Formula & Symmetry & Method & Result \\
\hline
monoclinic TlBiW₂O₈ & C2/c & r2SCAN+SOC & valence-band spin splitting 0.00 meV; VB spin-splitting coefficient α 0.00 eV Å; energy separation of the spin-split conduction bands 0.00 meV; spin-splitting strength α in the conduction band 0.00 eV Å \\
orthorhombic ZrNbW & Imma & r²SCAN & unscreened Drude plasma frequency ħω_p 4.49 eV; smallest eigenvalue of the unscreened plasma frequency tensor 4.30 eV; lowest bulk plasmon energy 9.94 eV; solar absorptance at zero transmittance 37 %; fraction of daylight transmitted by a 10-nm-thick film 12 %; hyperbolic window width 0.00 eV \\
monoclinic MnPtAu₆ & C2/m & r²SCAN & average volume of manganese atoms by Bader partitioning 11.0 Å^3; average volume of platinum atoms by Bader partitioning 17.5 Å^3; average volume of gold atoms by Bader partitioning 17.8 Å^3 \\
monoclinic MgCl₂·6H₂O & C2/m & HSE06 & theoretical bandgap energy 6.47 eV \\
BaCrCoP2 & I-4m2 & HSE06 & theoretical band gap in one spin channel 1.09 eV \\
cubic TiTcCoSn & F-43m & r²SCAN & E above hull 47 meV/atom; E_coh 5.03 eV/atom; calculated density 9.12 g/cm3; formation energy per atom including spin-orbit coupling -0.295 eV/atom \\
tetragonal Fe₆GeSi & P4/mmm & r²SCAN & product of resistivity and electron mean free path along the least favourable axis 11.3 ×10⁻¹⁶ Ω m²; spin polarisation of the current 73 % \\
triclinic CsAg₂MoBr₈ & P-1 & r2SCAN+U+rVV10 & occupation n_5p per Cs atom 6.0; centre of gravity of the occupied Cs 5p states with respect to the top of the valence band -7.14 eV; occupation n_4d per Ag atom 9.6; centre of gravity of the occupied Ag 4d states with respect to the top of the valence band -3.49 eV; occupation n_4d per Mo atom 4.6; centre of gravity of the occupied Mo 4d states with respect to the top of the valence band -2.67 eV \\
orthorhombic NbAuZnAl & Pmmm & r²SCAN & density of states at the Fermi energy including spin-orbit interaction 0.47 per eV per atom \\
orthorhombic Rb₃SeI & Pnma & r2SCAN+rVV10 & E above hull 30 meV/atom; E_coh 2.74 eV/atom; calculated density 3.48 g/cm3; formation energy per atom including spin-orbit coupling -1.406 eV/atom \\
monoclinic C₁₆H₁₆FNO₃ & P2₁ & r2SCAN+rVV10 & occupation n_2p per C atom 2.7; centre of gravity of the occupied C 2p states with respect to the top of the valence band -5.26 eV; occupation n_1s per H atom 0.7; centre of gravity of the occupied H 1s states with respect to the top of the valence band -5.69 eV; occupation n_2p per O atom 4.2; centre of gravity of the occupied O 2p states with respect to the top of the valence band -4.54 eV \\
tetragonal La₂Ni₄InSn₃ & P-4m2 & r²SCAN & La 5d projected DOS at the Fermi level (states/eV per La atom) 0.84; La 4f projected DOS at the Fermi level (states/eV per La atom) 0.085; Ni 3d projected DOS at the Fermi level (states/eV per Ni atom) 0.69; In 5s projected DOS at the Fermi level (states/eV per In atom) 0.040; In 5p projected DOS at the Fermi level (states/eV per In atom) 0.47; Sn 5s projected DOS at the Fermi level (states/eV per Sn atom) 0.033 \\
tetragonal ScRh₂Si₃ & I4/mmm & r²SCAN & absorption cross section per particle volume (C_abs/V) for a small sphere immersed in water, 400 to 700 nm 16 μm²/μm³; absorption cross section per particle volume (C_abs/V) for a small sphere immersed in water, 700 to 1350 nm 5.3 μm²/μm³ \\
Y6CO5 & C2/m & r²SCAN & occupation n_4d per Y atom 1.8; occupied Y 4d band centre relative to E_F -4.05 eV; occupation n_2p per C atom 3.3; occupied C 2p band centre relative to E_F -3.04 eV; occupation n_2p per O atom 4.9; occupied O 2p band centre relative to E_F -6.50 eV \\
Zr4WZn3 & P4/mmm & r²SCAN & 11 component of the elastic stiffness tensor in Voigt notation 179 GPa; 12 component of the elastic stiffness tensor in Voigt notation 102 GPa; 13 component of the elastic stiffness tensor in Voigt notation 96.3 GPa; 33 component of the elastic stiffness tensor in Voigt notation 147 GPa; 44 component of the elastic stiffness tensor in Voigt notation 64.5 GPa; 66 component of the elastic stiffness tensor in Voigt notation 69.9 GPa \\
orthorhombic BaZnCl₄ & Pnna & r2SCAN+rVV10 shifted to the HSE06 gap & static index of refraction (electronic only) 1.73; electronic dielectric constant 2.98; n at 589 nm 1.75; long-wavelength birefringence 0.022; optical birefringence at 589 nm 0.023; Abbe number 46 \\